{"compound": "hexagonal graphite (carbon)", "system": "nanosheet, 2L", "method": "rev-vdW-DF2", "mean nearest-neighbor separation [Å]": 1.423, "geometric thickness (center to center of the outermost atoms) [Å]": 3.367, "mean interlayer spacing ⟨d⟩ [Å]": 3.367}
{"compound": "(0 0 1)-oriented m-zirconium(IV) oxide surface", "system": "5.2 Å thick layer", "method": "GGA-PBEsol", "mean nearest-neighbor separation [Å]": 1.986, "separation of the film's two opposite outermost atomic planes [Å]": 4.470, "min. internuclear distance [Å]": 1.972}